Compound & Symmetry & Functional & Remark & Highest-frequency Γ mode without LO–TO splitting [cm^-1] \\
\hline
Mg$_{2}$Zr$_{2}$Ti & #139 & DFT-PBEsol & without LO-TO splitting & 256 \\
Sc$_{3}$CuZn$_{3}$Si$_{2}$ & #189 & DFT-PBEsol & without LO-TO splitting & 352 \\
RbNa$_{2}$Bi & #59 & PET-OMat-S (machine-learned potential) & without LO-TO splitting & 170 \\
Pt$_{2}$PdNi$_{3}$ & #156 & DFT-PBEsol & without LO-TO splitting & 282 \\
CoNiCu4 & P3m1 & PET-OMat-S (machine-learned potential) & without LO-TO splitting & 281 \\
Ag$_{2}$InSe$_{2}$S & #9 & DFT-PBEsol & without LO-TO splitting & 296 \\
La2CuZnSi2 & P-6m2 & SevenNet-l3i5 (machine-learned potential) & without LO-TO splitting & 252 \\
CoPd$_{4}$Ni$_{3}$ & #156 & EAM (force field) & without LO-TO splitting & 293 \\
Sc$_{2}$PdAg & #225 & AM05 & without LO-TO splitting & 234 \\
In5PAs2Sb2 & I-4m2 & PET-OMat-S (machine-learned potential) & without LO-TO splitting & 269 \\
K$_{5}$AuCl$_{4}$ & #12 & PET-OMat-S+D3(BJ) (machine-learned potential) & without LO-TO splitting & 162 \\
ordered RuGe$_{0.5}$Si$_{0.5}$ & #225 & DFT-PBEsol & without LO-TO splitting & 276 \\
HfPd2Au6 & C2/m & DFT-PBEsol & without LO-TO splitting & 164 \\
CaYRhGa & #38 & DFT-PBEsol & without LO-TO splitting & 218 \\
YSc$_{2}$Al & #99 & DFT-PBEsol & without LO-TO splitting & 260 \\
Sc2Pd2Ag & P4/mbm & PET-OMAD-S (machine-learned potential) & without LO-TO splitting & 267 \\
BaVNiAs$_{2}$ & #119 & DFT-r2SCAN & without LO-TO splitting & 311 \\
Al$_{2}$Ge$_{2}$O$_{7}$ & #14 & MACE-MPA-0 (machine-learned potential) & without LO-TO splitting & 1001 \\
Co$_{4}$CuGa$_{5}$ & #123 & DFT-PBEsol & without LO-TO splitting & 256 \\
Ti$_{4}$Co$_{3}$ & #176 & SevenNet-0 (machine-learned potential) & without LO-TO splitting & 265 \\
V$_{5}$Mo$_{4}$Rh & #123 & MACE-MPA-0 (machine-learned potential) & without LO-TO splitting & 308 \\
Zr$_{2}$TaS$_{6}$ & #12 & rVV10 & without LO-TO splitting & 336 \\
Pt$_{2}$Ni$_{5}$ & #139 & DFT-PBEsol & without LO-TO splitting & 273 \\
La$_{2}$Ni$_{4}$P$_{3}$ & #119 & DFT-PBEsol & without LO-TO splitting & 394 \\